Computed values

Formula & Case & Functional & Tantalum–bromine distance for the bond that the reaction cleaves [Å] & MBO(Ta–Br) for the bond broken during the reaction & Hydrogen–phosphorus distance for the bond that the reaction cleaves [Å] & MBO(H–P) for the bond broken during the reaction & d(Ta–P) for the bond formed by the reaction [Å] & Ta–P Mayer BO (bond made in the reaction) \\
\hline
the reactant complex of the gas-phase protolysis TaBr5 + PH3 → Ta(PH2)Br4 + HBr & singlet & ωB97X-D3(BJ) & 2.48 & 1.10 & 1.40 & 0.95 & 2.64 & 0.63 \\